First-principles data

cubic In2O3, (F_i–Mo_In) defect complex, charge +1, spin 1/2, on the In site with 6 O at a mean 2.19 Å, about C1 symmetry, nucleus: In with 6 O at 2.11 to 2.27 Å, 3.39 Å from the atom with the most spin; DD-PBE0 on HSE06 geometries; e²Qq/h of ¹¹⁵In: 122 MHz; Voronoi spin population of the atom: 0.005 electrons